DFT results

1. Li2UF8 (I4/mmm): HSE06 hybrid DFT crystallographic density D_x 4.846 g/cm³, mean nearest-neighbour (NN) spacing 2.129 Å, cell length a 5.230 Å, c 10.12 Å, ⟨d⟩ from the Li site to its 8 NNs 2.262 Å
2. silicon carbide (SiC) (P3m1), +1.5% shear deformation between [11-20] and [0001]: HSE06+BSE median optical transition energy E_med 7.235 eV